Calculated properties

Crystal; Symmetry; System; Functional; Workfunction [eV]
(110) Mg5PtRh4 surface; P4/mmm; 8.7 Å thick film; GGA-PBEsol; 4.30